Calculations on Ti3VAl2C2 (P-3m1) with DFT (LDA) (remark: doubtful: it includes the strain energy of another functional's geometry) yield a formation energy of -0.7 eV/atom.

Calculations on the (11-20) face of RbLi2AcBi2 (P-3m1, #164) (4.9 Å slab) with hybrid DFT (HSE06) yield a mean distance to the nearest neighbour of 3.012 Å, a distance between the film's outermost nuclei of 4.714 Å and a shortest distance between two atoms of 2.771 Å.